Computed values

[vdW-DF-C09] YNbO4 (space group P21), (100) slab, d_slab = 5.1 Å: VBM depth below vacuum = 6.66 eV